Relaxed structures from a DFT study of the aqueous equilibrium [La(C6H4O2)(H2O)6]⁺ ⇌ [La(C6H4O2)(OH)(H2O)4] + H2O + H⁺; ligand, in any protonation state: catecholate

They can include metastable forms and fragments. Learned potentials proposed many of the starting structures.

A dissolved species (6 C, 15 H, 1 La and 8 O atoms, singlet), relaxed in B3LYP-D4 in a continuum of water:
30
pbc="F F F"
La 0.952 1.197 -0.388
O 0.263 -1.176 -0.607
C -0.665 -1.64 0.236
C -1.329 -2.863 0.051
C -2.297 -3.313 0.965
C -2.612 -2.537 2.082
C -1.96 -1.308 2.286
C -0.989 -0.84 1.386
O -0.346 0.324 1.548
H -1.074 -3.465 -0.828
H -2.8 -4.27 0.795
H -3.365 -2.877 2.798
H -2.2 -0.692 3.157
O 0.763 3.575 -1.938
O 0.657 0.05 -2.897
O 3.454 0.911 -1.241
O 2.287 0.427 1.9
O -1.588 1.482 -1.127
O 0.667 3.384 0.653
H 0.688 3.818 -0.966
H 1.617 3.927 -2.231
H 0.414 -0.717 -2.322
H 1.478 -0.208 -3.343
H 3.681 0.035 -1.593
H 4.149 1.108 -0.593
H 2.738 -0.424 1.786
H 1.349 0.199 2.122
H -2.135 0.744 -0.812
H -1.72 1.497 -2.088
H -0.077 3.65 1.21

A dissolved species (6 C, 13 H, 1 La and 7 O atoms, singlet), relaxed in B3LYP-D4 in a continuum of water:
27
pbc="F F F"
La 0.516 -1.165 -1.39
O 0.644 -0.98 1.063
C 0.527 0.24 1.598
C 0.285 0.462 2.963
C 0.169 1.765 3.481
C 0.294 2.865 2.63
C 0.537 2.665 1.259
C 0.658 1.374 0.722
O 0.892 1.139 -0.575
H 0.188 -0.406 3.622
H -0.022 1.909 4.548
H 0.203 3.882 3.022
H 0.637 3.52 0.584
O 2.631 -1.813 -2.072
O -0.097 0.97 -2.988
O -2.029 -0.497 -0.633
O -0.246 -3.293 0.118
O -1.079 -2.278 -3.244
H 3.537 -2.051 -2.295
H -1.045 1.109 -3.137
H 0.119 1.458 -2.156
H -2.009 0.056 0.165
H -2.529 0.024 -1.279
H 0.376 -4.036 0.159
H -0.017 -2.713 0.879
H -1.143 -1.783 -4.076
H -1.998 -2.423 -2.969

A dissolved species (6 C, 17 H, 1 La and 9 O atoms, singlet), relaxed in B3LYP-D4 in a continuum of water:
33
pbc="F F F"
La -0.801 0.424 1.368
O 0.292 -0.818 -0.407
C 0.846 -0.802 -1.623
C 1.622 -1.888 -2.071
C 2.208 -1.912 -3.346
C 2.022 -0.828 -4.207
C 1.255 0.266 -3.782
C 0.656 0.318 -2.508
O -0.07 1.381 -2.134
H 1.758 -2.731 -1.387
H 2.802 -2.776 -3.656
H 2.468 -0.827 -5.206
H 1.101 1.121 -4.448
O -2.212 1.073 -0.75
O -1.789 -2.042 0.68
O -3.245 1.251 2.372
O -1.063 -0.696 3.862
O 1.695 0.235 2.26
O -0.946 1.87 3.411
O 0.409 2.403 0.171
H -1.422 1.136 -1.398
H -2.769 0.349 -1.071
H -1.01 -1.985 0.074
H -1.59 -2.762 1.297
H -2.601 1.691 2.993
H -3.711 0.589 2.906
H -0.935 0.266 4.087
H -0.265 -1.149 4.175
H 2.22 -0.482 1.869
H 1.821 0.152 3.218
H -0.434 2.645 3.676
H 1.356 2.476 0.364
H 0.334 2.048 -0.787

A dissolved species (6 C, 11 H, 1 La and 6 O atoms, singlet), relaxed in B3LYP-D4 in a continuum of water:
24
pbc="F F F"
La 0.653 1.503 -1.112
O 1.408 -0.674 -0.366
C 0.74 -1.306 0.604
C 1.082 -2.587 1.068
C 0.349 -3.21 2.094
C -0.741 -2.553 2.669
C -1.101 -1.27 2.219
C -0.383 -0.632 1.196
O -0.689 0.584 0.729
H 1.937 -3.095 0.612
H 0.636 -4.209 2.437
H -1.317 -3.03 3.467
H -1.954 -0.746 2.662
O 2.526 2.838 -0.598
O -0.869 3.201 0.415
O -1.396 2.188 -2.691
O 1.135 0.273 -3.413
H 3.002 2.832 0.245
H -1.144 2.382 0.883
H -1.677 3.556 0.013
H -2.16 2.584 -2.244
H -1.767 1.492 -3.257
H 0.689 0.572 -4.221
H 1.041 -0.693 -3.412

A dissolved species (6 C, 19 H, 1 La and 10 O atoms, singlet), relaxed in B3LYP-D4 in a continuum of water:
36
pbc="F F F"
La 1.196 -1.006 -0.064
O -1.423 0.88 -1.827
C -1.998 1.57 -0.831
C -3.105 2.404 -1.073
C -3.732 3.132 -0.052
C -3.249 3.035 1.256
C -2.146 2.212 1.524
C -1.501 1.474 0.515
O -0.449 0.698 0.809
H -3.474 2.47 -2.102
H -4.591 3.769 -0.283
H -3.723 3.594 2.068
H -1.758 2.127 2.544
O 1.846 -2.248 -2.322
O -0.067 -1.354 2.362
O 2.995 -2.35 1.091
O 3.879 -0.595 -0.615
O -1.037 -1.6 -1.303
O 0.874 -3.709 0.419
O 2.036 1.048 1.549
O 1.136 0.957 -1.787
H 2.569 -1.839 -2.824
H 1.115 -2.333 -2.954
H -0.506 -0.523 2.041
H -0.746 -2.045 2.319
H 3.137 -2.209 2.038
H 4.197 0.224 -0.205
H 3.872 -1.279 0.118
H -1.298 -0.633 -1.527
H -1.736 -1.939 -0.724
H 1.022 -4.244 -0.375
H 1.786 -3.496 0.776
H 1.065 1.248 1.525
H 2.226 0.782 2.461
H 0.113 0.999 -1.869
H 1.476 0.778 -2.676

A dissolved species (6 C, 15 H, 1 La and 8 O atoms, singlet), relaxed in B3LYP-D4 in a continuum of water:
30
pbc="F F F"
La -0.856 -0.12 -1.099
O 0.015 -1.286 0.891
C 0.927 -0.664 1.649
C 1.543 -1.261 2.759
C 2.491 -0.562 3.527
C 2.831 0.749 3.188
C 2.226 1.365 2.078
C 1.279 0.683 1.298
O 0.677 1.225 0.232
H 1.268 -2.288 3.018
H 2.957 -1.049 4.388
H 3.566 1.302 3.78
H 2.486 2.392 1.803
O 0.955 -0.456 -3.011
O -3.156 -1.381 -0.179
O -0.068 2.326 -2.068
O -2.981 1.141 -0.775
O -2.676 0.341 -3.256
O -0.284 -2.813 -1.242
H 1.486 0.33 -3.216
H 1.598 -1.17 -2.877
H -3.068 -1.629 0.754
H -3.416 -0.419 -0.18
H -0.767 2.997 -2.03
H 0.426 2.418 -1.227
H -3.024 2.01 -0.353
H -3.018 0.858 -2.475
H -2.339 1.003 -3.878
H -0.025 -2.638 -0.305
H -1.051 -3.403 -1.194

A dissolved species (6 C, 11 H, 1 La and 6 O atoms, singlet), relaxed in B3LYP-D4 in a continuum of water:
24
pbc="F F F"
La 1.245 0.54 -1.447
O 0.8 -1.157 0.281
C -0.105 -0.893 1.231
C -0.464 -1.811 2.23
C -1.417 -1.483 3.211
C -2.021 -0.224 3.2
C -1.676 0.709 2.206
C -0.729 0.401 1.217
O -0.369 1.254 0.252
H 0.016 -2.795 2.231
H -1.678 -2.215 3.98
H -2.762 0.042 3.96
H -2.144 1.699 2.188
O 3.304 1.468 -0.82
O 0.818 0.503 -4.092
O -0.39 2.623 -2.01
O 1.63 -2.096 -2.025
H 3.578 1.552 0.104
H 0.85 -0.35 -4.553
H 0.005 0.931 -4.404
H 0.015 3.504 -2.034
H -0.739 2.514 -1.099
H 1.017 -2.485 -2.667
H 1.215 -2.232 -1.141

A dissolved species (6 C, 15 H, 1 La and 8 O atoms, singlet), relaxed in B3LYP-D4 in a continuum of water:
30
pbc="F F F"
La 1.208 1.099 -0.553
O 0.078 -0.537 1.12
C -1.226 -0.799 0.908
C -1.936 -1.747 1.662
C -3.294 -2.006 1.416
C -3.959 -1.31 0.404
C -3.266 -0.356 -0.36
C -1.907 -0.081 -0.13
O -1.224 0.821 -0.843
H -1.402 -2.286 2.451
H -3.823 -2.751 2.017
H -5.016 -1.503 0.201
H -3.778 0.193 -1.156
O 3.228 0.724 -2.27
O 1.569 -1.782 -0.668
O 1.552 3.426 -0.711
O 3.255 0.477 1.049
O 0.149 0.781 -3.076
O 0.419 1.933 1.976
H 4.013 0.294 -1.895
H 3.016 0.209 -3.065
H 1.03 -1.583 0.144
H 2.434 -2.07 -0.34
H 1.178 4.122 -0.155
H 3.001 -0.114 1.776
H 3.667 1.241 1.484
H -0.66 0.653 -2.518
H 0.328 -0.083 -3.476
H 0.223 0.961 2.01
H 1.146 2.076 2.601

A dissolved species with 12 outer waters (6 C, 35 H, 1 La and 18 O atoms, singlet), relaxed in B3LYP-D4 in a continuum of water:
60
pbc="F F F"
La 1.374 1.062 0.474
O 1.605 -1.383 0.109
C 1.009 -2.234 0.958
C 1.001 -3.625 0.772
C 0.379 -4.471 1.707
C -0.237 -3.93 2.837
C -0.249 -2.538 3.03
C 0.355 -1.68 2.102
O 0.305 -0.341 2.2
H 1.495 -4.039 -0.111
H 0.385 -5.553 1.545
H -0.718 -4.583 3.57
H -0.747 -2.1 3.9
O 3.43 1.538 1.582
O -0.457 2.715 1.517
O -0.2 1.815 -1.491
O 2.868 0.965 -1.71
H 4.043 2.232 1.303
H -0.587 2.389 2.45
H -1.312 2.598 1.072
H -1.135 1.825 -1.179
H -0.181 1.128 -2.206
H 2.557 1.69 -2.304
H 2.65 0.123 -2.165
O 1.73 3.083 -3.108
H 1.421 2.669 -3.949
H 0.972 2.948 -2.505
O 0.738 1.64 -5.272
H 0.294 0.978 -4.689
H 0.02 2.072 -5.758
O -2.282 -2.512 -0.014
H -1.35 -2.777 0.067
H -2.343 -2.015 -0.862
O 1.887 -1.548 -2.454
H 2.305 -2.358 -2.778
H 1.778 -1.645 -1.453
O -2.337 -0.186 1.495
H -1.377 -0.123 1.739
H -2.406 -1.063 1.047
O -0.603 1.491 3.931
H -1.543 1.25 4.081
H -0.235 0.708 3.441
O -0.218 -0.132 -3.408
H -1.081 -0.5 -3.108
H 0.486 -0.759 -3.11
O -2.612 -0.834 -2.227
H -2.788 0.004 -1.736
H -3.411 -1.005 -2.749
O 1.185 4.662 0.252
H 1.011 4.468 -0.681
H 0.564 4.083 0.739
O -3.265 0.519 3.971
H -3.067 0.207 3.054
H -3.96 1.185 3.866
O -2.745 1.417 -0.6
H -2.657 0.887 0.241
H -3.508 2.003 -0.485
O 4.263 -1.034 1.076
H 3.404 -1.305 0.684
H 4.095 -0.081 1.302

A dissolved species with 12 outer waters (6 C, 35 H, 1 La and 18 O atoms, singlet), relaxed in B3LYP-D4 in a continuum of water:
60
pbc="F F F"
La 0.807 1.027 -0.204
O 1.353 -1.35 0.276
C 0.892 -1.908 1.409
C 1.27 -3.188 1.838
C 0.763 -3.729 3.031
C -0.13 -2.986 3.808
C -0.524 -1.703 3.388
C -0.03 -1.15 2.196
O -0.408 0.05 1.735
H 1.969 -3.762 1.223
H 1.073 -4.728 3.349
H -0.525 -3.396 4.741
H -1.224 -1.112 3.986
O 2.914 1.994 0.35
O -0.538 2.725 1.517
O -0.887 2.346 -1.675
O 1.604 0.122 -2.522
H 3.635 1.433 0.695
H -0.755 1.924 2.035
H -1.381 3.015 1.096
H -1.611 2.753 -1.144
H -1.33 1.843 -2.399
H 1.263 0.548 -3.346
H 1.289 -0.814 -2.553
O 0.595 -2.41 -2.072
H -0.356 -2.168 -2.126
H 0.86 -2.133 -1.154
O -4.494 1.268 0.379
H -5.058 1.125 -0.395
H -3.852 0.509 0.377
O -2.616 -0.681 0.368
H -2.813 -1.531 0.827
H -1.816 -0.328 0.849
O -2.833 -3.118 1.672
H -3.62 -3.278 2.216
H -2.119 -2.953 2.317
O 3.906 -1.805 -0.242
H 4.111 -2.71 0.033
H 2.929 -1.685 -0.051
O -2.051 -1.472 -2.154
H -2.726 -2.13 -2.379
H -2.261 -1.183 -1.223
O 3.465 3.19 -1.958
H 3.562 4.13 -1.752
H 3.299 2.749 -1.07
O 5.021 0.18 1.266
H 4.885 -0.043 2.199
H 4.653 -0.591 0.764
O -2.781 3.327 0.06
H -3.238 4.179 0.018
H -3.484 2.63 0.171
O -1.961 0.773 -3.651
H -2.062 -0.086 -3.163
H -2.822 0.964 -4.052
O 2.001 3.956 1.944
H 2.43 3.251 1.382
H 1.06 3.694 1.918
O 0.501 1.194 -4.794
H -0.432 1.081 -4.491
H 0.629 2.152 -4.863

A dissolved species with 12 outer waters (6 C, 37 H, 1 La and 19 O atoms, singlet), relaxed in B3LYP-D4 in a continuum of water:
63
pbc="F F F"
La -0.358 -0.409 -0.036
O 0.13 -0.325 2.386
C 0.384 0.862 2.941
C 0.371 1.084 4.327
C 0.625 2.358 4.862
C 0.901 3.431 4.013
C 0.923 3.229 2.621
C 0.67 1.964 2.071
O 0.655 1.739 0.744
H 0.15 0.24 4.988
H 0.604 2.503 5.946
H 1.099 4.425 4.421
H 1.139 4.06 1.943
O 1.808 -1.375 -0.486
O -1.384 1.205 -1.909
O -2.605 0.58 1.077
O -1.307 -2.775 0.799
O -1.023 -1.976 -2.139
H 2.671 -0.993 -0.248
H -2.337 0.962 -1.86
H -1.303 2.116 -1.521
H -2.532 1.504 1.407
H -3.22 0.613 0.313
H -0.543 -3.342 0.515
H -1.303 -2.758 1.789
H -0.897 -1.46 -2.96
H -1.979 -2.159 -2.045
O 4.441 0.02 -0.333
H 4.549 -0.229 -1.277
H 3.946 0.873 -0.359
O -3.908 0.206 -1.356
H -3.869 -0.774 -1.239
H -4.805 0.411 -1.659
O 1.034 -3.907 -0.082
H 1.425 -2.988 -0.162
H 1.018 -4.215 -1.013
O -0.129 -0.077 -3.975
H -0.425 0.184 -4.86
H -0.557 0.55 -3.345
O -2.281 3.201 1.966
H -1.406 3.241 2.398
H -2.901 3.581 2.606
O -1.106 -2.331 3.487
H -0.627 -1.496 3.178
H -1.938 -2.021 3.874
O 1.233 -4.356 -2.907
H 1.5 -3.412 -3.042
H 0.347 -4.415 -3.293
O 2.042 -1.715 -3.055
H 1.366 -1.139 -3.466
H 1.931 -1.565 -2.051
O 4.598 -0.759 -3.044
H 4.672 0.015 -3.622
H 3.664 -1.075 -3.153
O 2.97 2.379 -0.384
H 2.776 2.639 -1.297
H 2.08 2.153 0.016
O -3.459 -2.461 -0.883
H -2.797 -2.672 -0.181
H -4.086 -3.198 -0.902
O -0.858 3.495 -0.566
H -0.219 2.907 -0.068
H -1.56 3.647 0.092

A dissolved species with 12 outer waters (6 C, 37 H, 1 La and 19 O atoms, singlet), relaxed in B3LYP-D4 in a continuum of water:
63
pbc="F F F"
La -0.275 -0.238 -0.456
O 0.044 -0.163 2.017
C -0.11 1.017 2.634
C -0.188 1.144 4.027
C -0.374 2.398 4.633
C -0.484 3.542 3.842
C -0.403 3.436 2.441
C -0.207 2.192 1.818
O -0.116 2.051 0.49
H -0.111 0.238 4.637
H -0.437 2.471 5.722
H -0.637 4.522 4.302
H -0.484 4.326 1.811
O 1.886 -0.749 -1.415
O -0.958 1.812 -2.08
O -2.879 0.207 0.288
O -0.91 -2.453 0.991
O -1.807 -1.339 -2.314
H 2.017 -0.346 -2.285
H -1.925 1.693 -2.235
H -0.867 2.442 -1.339
H -3.074 0.829 1.03
H -3.275 -0.665 0.528
H -0.145 -3.08 1.001
H -0.764 -1.885 1.776
H -1.234 -1.381 -3.127
H -2.518 -0.701 -2.521
O -0.097 -1.426 -4.407
H 0.467 -2.203 -4.184
H 0.447 -0.619 -4.259
O 1.269 -3.76 -3.784
H 0.589 -4.442 -3.682
H 1.693 -3.679 -2.887
O 2.264 -1.501 2.412
H 2.494 -1.529 3.352
H 1.406 -0.975 2.348
O -3.639 -2.402 0.713
H -2.69 -2.622 0.852
H -4.081 -2.644 1.541
O -3.531 0.926 -2.223
H -4.401 1.311 -2.399
H -3.493 0.728 -1.253
O 2.49 2.534 -0.12
H 1.523 2.394 0.058
H 2.915 1.705 0.203
O 2.527 -3.292 -1.442
H 2.309 -2.305 -1.442
H 2.177 -3.607 -0.583
O 1.474 -3.78 1.136
H 1.848 -3.036 1.677
H 1.596 -4.583 1.664
O 0.964 1.12 -3.995
H 0.265 1.411 -3.372
H 1.786 1.513 -3.617
O -3.404 2.06 2.258
H -3.592 1.646 3.114
H -2.54 2.497 2.385
O 3.59 0.053 0.445
H 3.25 -0.433 1.226
H 2.997 -0.265 -0.302
O 3.148 2.287 -2.754
H 2.881 2.418 -1.805
H 3.334 3.177 -3.089

A dissolved species with 12 outer waters (6 C, 39 H, 1 La and 20 O atoms, singlet), relaxed in B3LYP-D4 in a continuum of water:
66
pbc="F F F"
La -0.314 1.247 -0.184
O -0.524 -1.208 -0.807
C -1.441 -1.97 -0.195
C -1.67 -3.309 -0.548
C -2.617 -4.087 0.136
C -3.351 -3.526 1.184
C -3.137 -2.184 1.548
C -2.189 -1.393 0.877
O -1.931 -0.124 1.229
H -1.084 -3.738 -1.366
H -2.775 -5.13 -0.153
H -4.093 -4.121 1.723
H -3.699 -1.737 2.373
O -0.266 3.503 -1.658
O -0.555 0.294 -2.937
O 2.176 1.644 -1.065
O 1.433 0.115 1.568
O -2.717 2.107 -0.911
O -0.534 2.733 1.691
H -1.137 3.63 -2.064
H 0.377 3.465 -2.4
H -0.586 -0.515 -2.364
H 0.286 0.238 -3.45
H 2.69 0.836 -1.303
H 2.719 2.169 -0.413
H 1.691 -0.704 1.075
H 0.849 -0.19 2.309
H -3.391 1.838 -0.245
H -2.999 1.741 -1.782
H -0.641 2.398 2.592
O -3.113 1.027 -3.418
H -2.159 0.76 -3.403
H -3.18 1.699 -4.112
O 3.655 1.232 2.68
H 2.868 0.766 2.299
H 4.39 0.608 2.586
O 1.896 0.252 -4.221
H 1.995 1.222 -4.119
H 2.435 -0.125 -3.491
O -0.559 -3.415 3.058
H -0.682 -3.995 3.826
H -1.429 -3.398 2.612
O -4.136 1.3 1.314
H -4.88 0.687 1.219
H -3.32 0.716 1.38
O 1.855 2.961 -3.379
H 2.527 3.635 -3.556
H 2.113 2.537 -2.517
O -0.427 -0.584 3.422
H -0.439 -1.564 3.426
H -1.065 -0.343 2.697
O 3.482 3.175 0.714
H 3.648 2.536 1.445
H 2.718 3.723 1.03
O 3.301 -0.692 -1.952
H 2.894 -1.315 -1.296
H 4.256 -0.853 -1.925
O 1.279 4.587 1.503
H 1.376 5.015 2.365
H 0.559 3.874 1.631
O 1.874 -2.011 -0.1
H 0.959 -1.77 -0.435
H 1.767 -2.883 0.348
O 1.372 -4.344 1.287
H 0.667 -4.053 1.913
H 0.937 -4.989 0.71

A dissolved species with 12 outer waters (6 C, 39 H, 1 La and 20 O atoms, singlet), relaxed in B3LYP-D4 in a continuum of water:
66
pbc="F F F"
La -0.156 -0.006 0.119
O -0.874 -2.298 0.589
C -1.753 -2.553 1.563
C -2.392 -3.796 1.71
C -3.331 -4.013 2.735
C -3.641 -2.982 3.622
C -3.014 -1.731 3.489
C -2.073 -1.495 2.476
O -1.464 -0.311 2.311
H -2.144 -4.596 1.007
H -3.814 -4.989 2.829
H -4.373 -3.139 4.42
H -3.251 -0.915 4.178
O -0.823 3.149 -2.034
O -0.294 -1.074 -2.318
O 2.373 -0.081 -0.489
O 1.131 -0.25 2.583
O -2.689 0.211 -0.667
O -0.59 2.359 0.517
H -0.751 2.881 -1.071
H 0.105 3.254 -2.341
H -0.828 -1.883 -2.302
H 0.514 -1.296 -2.852
H 2.685 -1.011 -0.648
H 3.052 0.4 0.057
H 1.549 -1.105 2.766
H 0.171 -0.349 2.828
H -3.252 -0.597 -0.612
H -2.653 0.476 -1.615
H -1.432 2.491 0.983
O 2.584 2.063 3.082
H 2.082 2.756 2.592
H 2.029 1.255 3.002
O 1.266 3.857 1.435
H 0.889 4.699 1.728
H 0.479 3.288 1.084
O -4.291 -2.005 -0.276
H -4.45 -2.573 -1.046
H -3.785 -2.565 0.344
O 3.013 0.838 -3.031
H 2.809 0.581 -2.101
H 2.585 1.717 -3.131
O 1.855 3.365 -2.853
H 2.051 4.069 -3.49
H 2.346 3.607 -2.026
O 1.978 -1.548 -3.692
H 2.369 -0.635 -3.647
H 1.948 -1.795 -4.628
O 3.138 3.798 -0.491
H 2.445 3.922 0.215
H 3.695 4.591 -0.452
O -1.99 0.994 -3.227
H -1.333 0.277 -3.099
H -1.548 1.798 -2.848
O 0.934 -4.073 -0.075
H 0.197 -3.432 0.171
H 0.527 -4.715 -0.675
O -3.308 1.579 1.776
H -2.637 0.927 2.112
H -3.353 1.323 0.835
O 4.113 1.502 0.834
H 3.911 2.309 0.311
H 3.668 1.676 1.699
O 2.937 -2.614 -1.245
H 2.653 -2.421 -2.162
H 2.21 -3.163 -0.858

A dissolved species with 12 outer waters (6 C, 41 H, 1 La and 21 O atoms, singlet), relaxed in B3LYP-D4 in a continuum of water:
69
pbc="F F F"
La 0.286 -0.112 -0.234
O 0.583 -1.676 1.798
C 1.399 -2.731 1.66
C 1.605 -3.67 2.683
C 2.473 -4.76 2.505
C 3.149 -4.921 1.293
C 2.953 -3.994 0.257
C 2.087 -2.901 0.417
O 1.864 -2.009 -0.563
H 1.075 -3.531 3.629
H 2.618 -5.477 3.319
H 3.828 -5.765 1.145
H 3.47 -4.113 -0.7
O -0.952 0.349 -2.308
O -1.9 0.487 1.232
O 1.652 0.723 1.996
O 2.357 0.979 -1.475
O -3.226 0.854 -1.103
O 0.133 2.631 -0.298
O -1.554 -2.162 -0.483
H -0.994 -0.324 -3.012
H -2.132 -0.37 1.657
H -2.527 0.621 0.472
H 1.261 1.43 2.569
H 1.369 -0.158 2.334
H 2.908 0.26 -1.866
H 2.924 1.385 -0.775
H -3.429 1.791 -1.308
H -2.374 0.66 -1.621
H -0.614 3.133 0.12
H 0.002 2.808 -1.258
H -1.789 -2.384 0.441
H -2.419 -2.003 -0.932
O 0.208 -3.341 -2.255
H -0.54 -3.147 -1.648
H 0.941 -2.871 -1.782
O -0.736 -1.78 -4.304
H -0.367 -2.381 -3.607
H -1.567 -2.198 -4.574
O 0.709 2.911 3.321
H 1.061 3.496 2.616
H -0.267 2.891 3.195
O -1.861 4.226 0.645
H -2.5 4.038 -0.076
H -2.158 3.734 1.44
O -3.173 3.58 -1.735
H -3.771 4.11 -2.282
H -2.36 3.426 -2.28
O 3.747 1.974 0.705
H 3.329 2.856 0.803
H 3.162 1.405 1.254
O -1.913 -2.067 2.273
H -0.903 -1.985 2.242
H -2.144 -2.533 3.089
O -2.032 2.621 2.871
H -2.686 2.514 3.577
H -2.045 1.779 2.345
O -3.986 -1.663 -1.701
H -3.939 -0.696 -1.503
H -4.72 -2 -1.165
O 3.638 -1.313 -2.354
H 4.534 -1.402 -1.997
H 3.03 -1.694 -1.649
O -0.809 2.833 -2.878
H -0.388 3.029 -3.726
H -0.851 1.809 -2.785
O 1.964 4.106 1.075
H 1.972 5.034 0.799
H 1.339 3.645 0.46

A dissolved species with 12 outer waters (6 C, 41 H, 1 La and 21 O atoms, singlet), relaxed in B3LYP-D4 in a continuum of water:
69
pbc="F F F"
La -0.049 0.162 0.274
O -0.647 -1.676 1.864
C 0.257 -2.659 2.027
C 0.256 -3.523 3.13
C 1.224 -4.533 3.254
C 2.199 -4.687 2.267
C 2.211 -3.832 1.152
C 1.255 -2.816 1.016
O 1.214 -1.979 -0.038
H -0.515 -3.394 3.896
H 1.208 -5.195 4.124
H 2.956 -5.471 2.356
H 2.97 -3.947 0.373
O -1.678 0.25 -1.533
O -2.192 1.029 1.674
O 1.214 0.842 2.502
O 2.189 0.812 -0.883
O -3.952 0.901 -0.376
O -0.083 2.872 -0.091
O -2.682 -2.557 0.292
H -1.591 -0.367 -2.277
H -2.377 0.428 2.438
H -2.949 0.942 1.035
H 1.04 1.721 2.929
H 1.082 0.182 3.199
H 3.065 0.374 -0.74
H 2.357 1.761 -1.102
H -3.982 1.866 -0.547
H -3.153 0.591 -0.904
H -0.599 3.315 0.616
H -0.641 2.93 -0.908
H -1.974 -2.228 0.909
H -3.097 -1.748 -0.046
O 4.52 -0.597 -0.705
H 4.067 -1.328 -1.199
H 4.696 -0.96 0.176
O -2.358 -0.853 3.648
H -1.647 -1.264 3.064
H -1.902 -0.577 4.457
O 0.65 3.252 3.607
H -0.173 3.495 3.118
H 1.301 3.927 3.361
O -0.755 -1.572 -3.672
H -0.921 -2.04 -4.503
H -0.748 -2.268 -2.958
O 1.519 -0.007 -3.484
H 0.7 -0.555 -3.524
H 1.67 0.199 -2.534
O -1.604 3.605 2.105
H -1.963 2.68 2.041
H -2.356 4.189 2.285
O 2.202 3.469 -1.557
H 1.802 3.3 -2.439
H 1.428 3.491 -0.952
O 0.879 2.627 -3.896
H 1.104 1.661 -3.88
H 1.024 2.922 -4.807
O -3.556 3.706 -0.852
H -3.117 3.955 -0.024
H -2.816 3.489 -1.463
O -1.503 2.694 -2.408
H -1.578 1.712 -2.155
H -0.749 2.753 -3.033
O 2.912 -2.365 -2.037
H 2.579 -1.769 -2.731
H 2.252 -2.262 -1.288
O -0.675 -3.232 -1.567
H -1.468 -3.064 -1.008
H 0.048 -2.778 -1.063
